DFT results

[r2SCAN] vanadium aluminum oxide (VAl4O7) (No. 63), neutral Al-site vacancy (v_Al) (site 2 of 2), 48-atom supercell: mean outward shift of the defect site's first shell of neighbours = 0.335 Å, largest shift of a host atom = 0.487 Å
[PBEsol] Mn3SiGe (R-3m): net moment = 0.59 μB/atom
[PBEsol] CdZnGeO4 (No. 8), neutral Cd-site vacancy (V_Cd) (5-fold site), 28-atom supercell, elemental reference states: defect formation energy = 4.12 eV
[HISS] calcium nickel antimonide (CaNiSb2) (No. 129): calculated band gap = 0.00 eV
[PBEsol] double perovskite Ba2YOsO6, (110) surface, 8.8-Å-thick slab (remark: not the ground state): net moment = 0.17 μB/atom
[HSE06] Ba-Ga compound BaGa4 (No. 139) (remark: doubtful): density of states within about 0.4 eV of the Fermi level = 0.212 states/eV per atom
[LDA] VTe2H (No. 160) (remark: doubtful: it includes the strain energy of another functional's geometry): energy of formation = -0.36 eV/atom
[PET-OMat-S (machine-learned potential)] lithium lead manganese chloride (Li2PbMnCl6) (No. 148): shear modulus (Hill average) = 10.66 GPa, Young's modulus (Hill average) = 28.23 GPa, elastic constant C11 = 43.09 GPa, elastic constant C12 = 17.18 GPa, elastic constant C13 = 18.97 GPa, elastic constant C33 = 45.01 GPa
[r2SCAN] cesium strontium fluoride (CsSrF3) (No. 167), neutral interstitial Li (Li_i), 30-atom supercell, elemental reference states: defect formation energy = 1.68 eV
[PBEsol] magnesium bismuth nitride (Mg6Bi2N) (No. 225), (111) surface, 10.4-Å-thick slab: ionization energy = 3.21 eV
[HSE06] Fe-Pd-Ni compound Fe3PdNi6 (No. 11): net moment = 1.47 μB/atom
[PBEsol] ScInO3 (R3), neutral O vacancy (site 1 of 2), 40-atom cell, from the pure elements: defect formation energy = 4.96 eV